Calculations on La_{Ga} in gallium nitride (GaN) with DD-RSH-CAM yield a zero-phonon line energy E_ZPL for capture of an electron by the defect with charge +1 of 3.17 eV, a Franck–Condon relaxation energy on electron trapping by the +1 charge state of 0.68 eV, an average phonon energy ⟨ħω⟩ for electron trapping at a defect of charge +1 of 55 meV, a lower-bound Huang-Rhys factor for capture of an electron by the defect with charge +1 of 12.4, a classical energy barrier to non-radiative electron capture by the defect in charge state +1 of 2.25 eV and a vertical emission energy for radiative electron capture by the +1 state of 2.48 eV.
With DD-RSH-CAM, we obtain for Fe_{B} in zinc-blende boron phosphide (remark: this method missed its lab check on levels) a zero-phonon line energy E_ZPL for capture of an electron by the defect with charge +1 of 1.26 eV, a Franck–Condon relaxation energy on electron trapping by the +1 charge state of 0.06 eV, a vertical emission energy for radiative electron capture by the +1 state of 1.20 eV and a FWHM at room temperature of the luminescence from electron capture by a centre of charge +1 of 0.13 eV.
Calculations on Ni_{Si} in silicon (Si) with HSE (remark: this method missed its lab check on levels) yield a zero-phonon line (ZPL) for hole capture at q = -1 of 0.60 eV.
Calculations on C_{i} in ferroelectric orthorhombic hafnium oxide with r2SCAN with HSE06 band edges (remark: a lower state may be missing; a charge may not be stable) yield a zero-phonon line (ZPL) for hole capture at q = +1 of 3.08 eV, a Franck-Condon shift dFC for capture of a hole by a center of charge +1 of 1.49 eV, a mean phonon energy Eph for capture of a hole by the +1 charge state of 79 meV, a lower limit on the Huang–Rhys factor for hole capture by a center of charge +1 of 18.9, a classical activation barrier to radiationless hole capture at a centre of charge +1 of 0.42 eV and a luminescence band width at room temperature for capture of a hole by the defect with charge +1 of 0.84 eV.
Calculations on Si_{O} in HZO (HfZrO4) in Cmmm (Wyckoff 4g, CN = 1 (Hf) + 2 (Zr), ⟨d⟩ = 2.10 Å) with r2SCAN with HSE06 band edges (remark: an unsure finite-size correction) yield a zero-phonon line energy E_ZPL for capture of an electron by the defect with charge +5 of 2.82 eV, a Franck–Condon relaxation energy on electron trapping by the +5 charge state of 1.87 eV and a FWHM at room temperature of the luminescence from electron capture by a centre of charge +5 of 0.77 eV.
With r2SCAN+rVV10 with HSE06 band edges, we obtain for Fe_{i} in indium phosphide (InP) (remark: a lower state may be missing) a zero-phonon line energy E_ZPL for capture of an electron by the defect with charge +2 of 0.86 eV, a Franck–Condon relaxation energy on electron trapping by the +2 charge state of 0.17 eV, an average phonon energy ⟨ħω⟩ for electron trapping at a defect of charge +2 of 26 meV, a lower-bound Huang-Rhys factor for capture of an electron by the defect with charge +2 of 6.3, a classical energy barrier to non-radiative electron capture by the defect in charge state +2 of 0.73 eV and a FWHM at room temperature of the luminescence from electron capture by a centre of charge +2 of 0.23 eV.
Calculations on Ti_{i} in zinc telluride (ZnTe) with r2SCAN+rVV10 with HSE06 band edges (remark: a lower state may be missing) yield a zero-phonon line energy E_ZPL for capture of an electron by the defect with charge +2 of 1.58 eV, a Franck–Condon relaxation energy on electron trapping by the +2 charge state of 0.13 eV, an average phonon energy ⟨ħω⟩ for electron trapping at a defect of charge +2 of 21 meV, a lower-bound Huang-Rhys factor for capture of an electron by the defect with charge +2 of 6.1, a classical energy barrier to non-radiative electron capture by the defect in charge state +2 of 4.17 eV and a FWHM at room temperature of the luminescence from electron capture by a centre of charge +2 of 0.20 eV.
Calculations on Ce_{Al} in α-alumina with r2SCAN with HSE06 band edges (remark: not checked against measurements) yield a zero-phonon line (ZPL) for hole capture at q = 0 of 4.24 eV, a Franck-Condon shift dFC for capture of a hole by a center of charge 0 of 0.99 eV, a mean phonon energy Eph for capture of a hole by the 0 charge state of 89 meV, a lower limit on the Huang–Rhys factor for hole capture by a center of charge 0 of 11.2, a classical activation barrier to radiationless hole capture at a centre of charge 0 of 2.64 eV and a luminescence band width at room temperature for capture of a hole by the defect with charge 0 of 0.72 eV.
With r2SCAN with HSE06 band edges, we obtain for P_{N} in cubic boron nitride a zero-phonon line energy E_ZPL for capture of an electron by the defect with charge +1 of 5.07 eV, a Franck–Condon relaxation energy on electron trapping by the +1 charge state of 0.44 eV, an average phonon energy ⟨ħω⟩ for electron trapping at a defect of charge +1 of 139 meV, a lower-bound Huang-Rhys factor for capture of an electron by the defect with charge +1 of 3.1, a classical energy barrier to non-radiative electron capture by the defect in charge state +1 of 12.35 eV and a FWHM at room temperature of the luminescence from electron capture by a centre of charge +1 of 0.58 eV.
With HSE, we obtain for Ru_{Al} in aluminum nitride (AlN) a zero-phonon line energy E_ZPL for capture of an electron by the defect with charge +1 of 2.83 eV, a Franck–Condon relaxation energy on electron trapping by the +1 charge state of 0.77 eV, an average phonon energy ⟨ħω⟩ for electron trapping at a defect of charge +1 of 91 meV, a lower-bound Huang-Rhys factor for capture of an electron by the defect with charge +1 of 8.5, a classical energy barrier to non-radiative electron capture by the defect in charge state +1 of 1.38 eV and a vertical emission energy for radiative electron capture by the +1 state of 2.06 eV.
With r2SCAN with HSE06 band edges, we obtain for Ni_{Ta} in tantalum(V) nitride (Ta3N5) in Cmcm (8f site, 6-fold N coordination, ⟨d⟩ = 2.09 Å) (remark: this method missed its lab check on levels) a zero-phonon line energy E_ZPL for capture of an electron by the defect with charge -1 of 1.16 eV, a Franck–Condon relaxation energy on electron trapping by the -1 charge state of 0.59 eV, an average phonon energy ⟨ħω⟩ for electron trapping at a defect of charge -1 of 66 meV, a lower-bound Huang-Rhys factor for capture of an electron by the defect with charge -1 of 8.9, a classical energy barrier to non-radiative electron capture by the defect in charge state -1 of 0.14 eV and a FWHM at room temperature of the luminescence from electron capture by a centre of charge -1 of 0.50 eV.
Calculations on O_{As} in gallium arsenide (GaAs) with r2SCAN with HSE06 band edges (remark: a charge may not be stable; this method missed its lab check on levels) yield a zero-phonon line (ZPL) for hole capture at q = 0 of 0.87 eV, a Franck-Condon shift dFC for capture of a hole by a center of charge 0 of 0.37 eV, a mean phonon energy Eph for capture of a hole by the 0 charge state of 16 meV, a lower limit on the Huang–Rhys factor for hole capture by a center of charge 0 of 23.4, a classical activation barrier to radiationless hole capture at a centre of charge 0 of 0.17 eV and a luminescence band width at room temperature for capture of a hole by the defect with charge 0 of 0.33 eV.
With DD-RSH-CAM, we obtain for La_{Ga} in indium gallium zinc oxide (ZnInGaO4) in R3m a zero-phonon line energy E_ZPL for capture of an electron by the defect with charge +1 of 2.86 eV, a Franck–Condon relaxation energy on electron trapping by the +1 charge state of 1.65 eV, an average phonon energy ⟨ħω⟩ for electron trapping at a defect of charge +1 of 39 meV, a lower-bound Huang-Rhys factor for capture of an electron by the defect with charge +1 of 42.4, a classical energy barrier to non-radiative electron capture by the defect in charge state +1 of 0.22 eV and a vertical emission energy for radiative electron capture by the +1 state of 1.20 eV.
Calculations on Ru_{Si} in 4H-silicon carbide (at the 2b Wyckoff position with 4 C nearest neighbours, average distance 1.89 Å) with r2SCAN with HSE06 band edges yield a zero-phonon line energy E_ZPL for capture of an electron by the defect with charge +1 of 2.22 eV, a Franck–Condon relaxation energy on electron trapping by the +1 charge state of 0.25 eV, an average phonon energy ⟨ħω⟩ for electron trapping at a defect of charge +1 of 87 meV, a lower-bound Huang-Rhys factor for capture of an electron by the defect with charge +1 of 2.8, a classical energy barrier to non-radiative electron capture by the defect in charge state +1 of 3.98 eV and a FWHM at room temperature of the luminescence from electron capture by a centre of charge +1 of 0.36 eV.
Calculations on Mo_{i} in As1 In4 P3 in P-43m (atomically ordered alloy) with r2SCAN+rVV10 with HSE06 band edges (remark: a lower state may be missing; a charge may not be stable) yield a zero-phonon line (ZPL) for hole capture at q = +1 of 0.76 eV, a Franck-Condon shift dFC for capture of a hole by a center of charge +1 of 0.15 eV, a mean phonon energy Eph for capture of a hole by the +1 charge state of 19 meV, a lower limit on the Huang–Rhys factor for hole capture by a center of charge +1 of 8.1, a classical activation barrier to radiationless hole capture at a centre of charge +1 of 0.59 eV and a luminescence band width at room temperature for capture of a hole by the defect with charge +1 of 0.22 eV.
With HSE, we obtain for Mo_{Ti} in cubic perovskite strontium titanate (remark: a charge may not be stable) a zero-phonon line (ZPL) for hole capture at q = +1 of 2.49 eV, a Franck-Condon shift dFC for capture of a hole by a center of charge +1 of 1.02 eV, a mean phonon energy Eph for capture of a hole by the +1 charge state of 86 meV, a lower limit on the Huang–Rhys factor for hole capture by a center of charge +1 of 11.9, a classical activation barrier to radiationless hole capture at a centre of charge +1 of 0.53 eV and an emission peak energy for radiative hole capture in charge state +1 of 1.47 eV.
With HSE, we obtain for Ti_{Ge} in cristobalite-like germanium diselenide in I-42d (remark: this method missed its lab check on levels) a zero-phonon line (ZPL) for hole capture at q = -1 of 1.53 eV, a Franck-Condon shift dFC for capture of a hole by a center of charge -1 of 0.22 eV, a mean phonon energy Eph for capture of a hole by the -1 charge state of 30 meV, a lower limit on the Huang–Rhys factor for hole capture by a center of charge -1 of 7.3, a classical activation barrier to radiationless hole capture at a centre of charge -1 of 1.99 eV and an emission peak energy for radiative hole capture in charge state -1 of 1.31 eV.
With r2SCAN with HSE06 band edges, we obtain for Ru_{Ga} in Al7 Ga1 N8 in Cm (atomically ordered alloy) a zero-phonon line (ZPL) for hole capture at q = 0 of 2.91 eV, a Franck-Condon shift dFC for capture of a hole by a center of charge 0 of 0.72 eV, a mean phonon energy Eph for capture of a hole by the 0 charge state of 78 meV, a lower limit on the Huang–Rhys factor for hole capture by a center of charge 0 of 9.3, a classical activation barrier to radiationless hole capture at a centre of charge 0 of 1.65 eV and a luminescence band width at room temperature for capture of a hole by the defect with charge 0 of 0.59 eV.
With DD-RSH-CAM, we obtain for Si_{S} in 3R-molybdenum disulfide (lattice site of multiplicity 3 and Wyckoff letter a, bonded to 3 Mo, bond lengths averaging 2.40 Å) (remark: a lower state may be missing) a zero-phonon line (ZPL) for hole capture at q = -2 of 1.00 eV, a Franck-Condon shift dFC for capture of a hole by a center of charge -2 of 0.14 eV, a mean phonon energy Eph for capture of a hole by the -2 charge state of 34 meV, a lower limit on the Huang–Rhys factor for hole capture by a center of charge -2 of 4.2, a classical activation barrier to radiationless hole capture at a centre of charge -2 of 1.26 eV and an emission peak energy for radiative hole capture in charge state -2 of 0.85 eV.
With DD-RSH-CAM, we obtain for W_{i} in monoclinic arsenic triselenide in P21/c (remark: a lower state may be missing; this method missed its lab check on levels) a zero-phonon line energy E_ZPL for capture of an electron by the defect with charge +1 of 1.16 eV, a Franck–Condon relaxation energy on electron trapping by the +1 charge state of 0.16 eV, an average phonon energy ⟨ħω⟩ for electron trapping at a defect of charge +1 of 19 meV, a lower-bound Huang-Rhys factor for capture of an electron by the defect with charge +1 of 8.3, a classical energy barrier to non-radiative electron capture by the defect in charge state +1 of 1.61 eV and a vertical emission energy for radiative electron capture by the +1 state of 1.00 eV.
Calculations on Cr_{Zr} in PZT 50/50 (Pb2ZrTiO6) in R3m with DD-RSH-CAM (remark: a charge may not be stable; this method missed its lab check on levels) yield a zero-phonon line energy E_ZPL for capture of an electron by the defect with charge 0 of 3.87 eV, a Franck–Condon relaxation energy on electron trapping by the 0 charge state of 1.46 eV, an average phonon energy ⟨ħω⟩ for electron trapping at a defect of charge 0 of 78 meV, a classical energy barrier to non-radiative electron capture by the defect in charge state 0 of 0.99 eV, a vertical emission energy for radiative electron capture by the 0 state of 2.40 eV and a FWHM at room temperature of the luminescence from electron capture by a centre of charge 0 of 0.84 eV.
Calculations on P_{Ti} in tetragonal lead titanate in P4mm with r2SCAN with HSE06 band edges + a polaron self-interaction correction (remark: a charge may not be stable; this method missed its lab check on levels) yield a zero-phonon line (ZPL) for hole capture at q = 0 of 2.77 eV, a Franck-Condon shift dFC for capture of a hole by a center of charge 0 of 0.66 eV, a mean phonon energy Eph for capture of a hole by the 0 charge state of 74 meV, a lower limit on the Huang–Rhys factor for hole capture by a center of charge 0 of 8.9, a classical activation barrier to radiationless hole capture at a centre of charge 0 of 1.68 eV and a luminescence band width at room temperature for capture of a hole by the defect with charge 0 of 0.55 eV.
Calculations on interstitial N in zinc-blende AlP in F-43m with DD-RSH-CAM (remark: a lower state may be missing; this method missed its lab check on levels) yield a zero-phonon line (ZPL) for hole capture at q = -1 of 1.75 eV, a Franck-Condon shift dFC for capture of a hole by a center of charge -1 of 0.62 eV, a mean phonon energy Eph for capture of a hole by the -1 charge state of 55 meV, a lower limit on the Huang–Rhys factor for hole capture by a center of charge -1 of 11.2, a classical activation barrier to radiationless hole capture at a centre of charge -1 of 0.52 eV and an emission peak energy for radiative hole capture in charge state -1 of 1.13 eV.
With DD-RSH-CAM, we obtain for Sr_{Ge} in Ge1 Si3 in P-4m2 (atomically ordered alloy) (remark: this method missed its lab check on levels) a zero-phonon line (ZPL) for hole capture at q = -1 of 0.50 eV, a Franck-Condon shift dFC for capture of a hole by a center of charge -1 of 0.06 eV, an emission peak energy for radiative hole capture in charge state -1 of 0.44 eV and a luminescence band width at room temperature for capture of a hole by the defect with charge -1 of 0.13 eV.